DFT results

| Crystal | System | Method | Result |
|---|---|---|---|
| cyclo[CCCHCHCHCH]* on Si-terminated Mo5Si3(110) | - | rev-vdW-DF2 | shortest bond from adsorbate C to surface Si 1.88 Å; shortest bond from adsorbate C to surface Mo 2.68 Å; longest C-C bond length within the adsorbate 1.43 Å |
| CH on Ni-terminated δ-Ni2Si(100) (b < a < c setting) with 13.4 Si nm⁻² preadsorbed | 1.05 nm² surface supercell | rev-vdW-DF2 | shortest bond from adsorbate C to surface Si 1.91 Å; C-H bond length within the adsorbate 1.10 Å |